First-principles data

At the r2SCAN on r2SCAN+rVV10 geometries level, an O atom (bonded to Mo; accepting an H bond from O) of intact adsorbed MoO2Cl2 on am-HfO2 with a surface OH concentration of 6.7 per nm² (adsorbate coverage of 0.84 per nm²) (remark: one small patch, and a learned potential made the glass; less sure, as electrons probably drifted into a level that the hole pulls down) shows a Bader charge of O (with the core hole, counting its charge) of -0.55 e and an adsorbate's gain of Bader electrons with the core hole (which overstates the charge transfer) of 0.32.
According to DFT (r2SCAN), the Hf vacancy in monoclinic ZrHfO4 in Pc (polar orthorhombic phase, alternating Hf/Zr (001) layers, charge state -2) has a Bader charge of O (one atom 1.7 Å from the defect's centre) of -0.63 e, a Bader charge of O (one atom 2.1 Å from the defect's centre) of -0.77 e, a Bader charge of O (one atom 2.3 Å from the defect's centre) of -1.25 e, a Bader charge of O (mean over 2 atoms 2.4 Å from the defect's centre) of -1.28 e, a Bader charge of O (mean over 2 atoms 2.5 Å from the defect's centre) of -1.25 e and a Bader charge of O (one atom 3.3 Å from the defect's centre) of -1.32 e.